Compound & Space group & Functional & Result \\
\hline
RuCoMo$_{4}$Nb$_{6}$ & I4/mmm & HISS & electronic density of states near the Fermi level (within about 0.4 eV) 0.532 states/eV per atom; spin polarisation of the electronic states near the Fermi level 21.82 %; maximum local spin moment 1.848 μ_B; mixing enthalpy with respect to P4/mmm Nb$_{3}$Mo$_{2}$Co and P4/mmm Nb$_{3}$Mo$_{2}$Ru -112.4 meV atom⁻¹ \\
Sc2ZrO & P63/mmc & HSE06 & calculated bandgap 0.0 eV \\